Computed values

r2SCAN-D4//ωB97X-D3(BJ) run on gas-phase dissociation phenol → OPh + H (remark: not checked against measurements) finished: bond dissociation energy (BDE) at 0 K = 3.50 eV
r2SCAN-D4//ωB97X-D3(BJ) run on gas-phase dissociation ZrF4(NCMe) → ZrF3(NCMe) + F, NCMe: acetonitrile (remark: not checked against measurements) finished: bond dissociation energy (BDE) at 0 K = 6.67 eV
B2GP-PLYP-D3(BJ)//ωB97X-D3(BJ) run on CaS → Ca + S (gas phase) (remark: not checked against measurements) finished: bond dissociation energy (BDE) at 0 K = 3.19 eV
B2GP-PLYP-D3(BJ)//ωB97X-D3(BJ) run on gas-phase dissociation Ti(CH2SiMe3)Cl3 → Ti(CH2SiMe3)Cl2 + Cl (remark: not checked against measurements) finished: bond dissociation energy (BDE) at 0 K = 4.38 eV
r2SCAN-D4//ωB97X-D3(BJ) run on the gas-phase dissociation AlMe(OSiMe3) → AlMe + OSiMe3 (remark: not checked against measurements) finished: bond dissociation energy (BDE) at 0 K = 4.35 eV
PBE0-D3(BJ)//ωB97X-D3(BJ) run on dissociation of gaseous W(CO)5(N2) into W(CO)5 and N2 (remark: not checked against measurements) finished: bond dissociation energy (BDE) at 0 K = 1.07 eV
PBE0-D3(BJ)//ωB97X-D3(BJ) run on gas-phase dissociation Mg(NH2)(OtBu) → Mg(OtBu) + NH2 (remark: not checked against measurements) finished: bond dissociation energy (BDE) at 0 K = 3.34 eV
r2SCAN-D4//ωB97X-D3(BJ) run on the gas-phase dissociation BCl3(PH3) → BCl3 + PH3 (remark: not checked against measurements) finished: bond dissociation energy (BDE) at 0 K = 0.24 eV
r2SCAN-D4//ωB97X-D3(BJ) run on unimolecular decomposition of BiH3(g) to BiH2(g) and H(g) (remark: not checked against measurements) finished: bond dissociation energy (BDE) at 0 K = 2.43 eV
PBE0-D3(BJ)//ωB97X-D3(BJ) run on the gas-phase dissociation MoO2Cl2(py) → MoO2Cl(py) + Cl, py: pyridine (remark: not checked against measurements) finished: bond dissociation energy (BDE) at 0 K = 3.25 eV
PBE0-D3(BJ)//ωB97X-D3(BJ) run on gas-phase dissociation Zn(MeCp) → Zn + MeCp (remark: not checked against measurements) finished: bond dissociation energy (BDE) at 0 K = 0.58 eV
ωB97M-V//ωB97X-D3(BJ) run on unimolecular decomposition of HfCl(NH2)2(g) to Hf(NH2)2(g) and Cl(g) (remark: not checked against measurements; the spin-orbit correction may lower a closed shell slightly too much) finished: bond dissociation energy (BDE) at 0 K = 5.15 eV
r2SCAN-D4//ωB97X-D3(BJ) run on gas-phase dissociation nPr → CH3CH2CH + H, parent molecule: propyl radical (remark: not checked against measurements; a ground state's spin is unsure) finished: bond dissociation energy (BDE) at 0 K = 4.47 eV
ωB97M-V//ωB97X-D3(BJ) run on the gas-phase dissociation InMe2(Me-amd) → InMe2 + Me-amd, Me-amd: N,N'-dimethylacetamidinato (remark: not checked against measurements) finished: bond dissociation energy (BDE) at 0 K = 3.64 eV
ωB97M-V//ωB97X-D3(BJ) run on unimolecular decomposition of GaCl3(AsH3)(g) to GaCl2(AsH3)(g) and Cl(g) (remark: not checked against measurements) finished: bond dissociation energy (BDE) at 0 K = 4.30 eV
CCSD(T)//ωB97X-D3(BJ) run on gas-phase dissociation SiH2(nBu) → SiH2 + nBu (remark: not checked against measurements) finished: bond dissociation energy (BDE) at 0 K = 2.59 eV
B2GP-PLYP-D3(BJ)//ωB97X-D3(BJ) run on gas-phase dissociation InCpMe2 → InCpMe + CH3 (remark: not checked against measurements) finished: bond dissociation energy (BDE) at 0 K = 2.45 eV
PBE0-D3(BJ)//ωB97X-D3(BJ) run on unimolecular decomposition of V(O)H(g) to VH(g) and O(g) (remark: not checked against measurements) finished: bond dissociation energy (BDE) at 0 K = 6.06 eV
B2GP-PLYP-D3(BJ)//ωB97X-D3(BJ) run on unimolecular decomposition of CHClBrI(g) to CClBrI(g) and H(g) (remark: not checked against measurements) finished: bond dissociation energy (BDE) at 0 K = 3.84 eV
r2SCAN-D4//ωB97X-D3(BJ) run on unimolecular decomposition of ZrCl3(OCH2CF3)(g) to ZrCl2(OCH2CF3)(g) and Cl(g) (remark: not checked against measurements) finished: bond dissociation energy (BDE) at 0 K = 5.00 eV
PBE0-D3(BJ)//ωB97X-D3(BJ) run on the gas-phase dissociation c-C4HF7 → c-C4F7 + H, parent molecule: heptafluorocyclobutane (remark: not checked against measurements) finished: bond dissociation energy (BDE) at 0 K = 4.00 eV
r2SCAN-D4//ωB97X-D3(BJ) run on dissociation of gaseous ZrCl4(PH3) into ZrCl4 and PH3 (remark: not checked against measurements) finished: bond dissociation energy (BDE) at 0 K = 0.38 eV
PBE0-D3(BJ)//ωB97X-D3(BJ) run on gas-phase dissociation As(OMe)2 → As(OMe) + OCH3 (remark: not checked against measurements) finished: bond dissociation energy (BDE) at 0 K = 2.88 eV
CCSD(T)//ωB97X-D3(BJ) run on unimolecular decomposition of HNiPr2(g) to NiPr2(g) and H(g), parent molecule: diisopropylamine (remark: not checked against measurements) finished: bond dissociation energy (BDE) at 0 K = 3.98 eV